Q: What does HSE06 give for ilmenite-type calcium metaplumbate?
A: The ΔH_f is -1.75 eV per atom.

Task: estimate the r2SCAN result for Na2Li2Au in P4/nmm.
Answer: ΔH_f -0.20 eV per atom

Q: What does r2SCAN give for wolframite-type indium vanadate in P2/c, No. 13?
A: The ΔH_f is -2.22 eV per atom.

Task: estimate the r2SCAN result for Cd2SiO4 in Fddd.
Answer: ΔH_f -2.07 eV per atom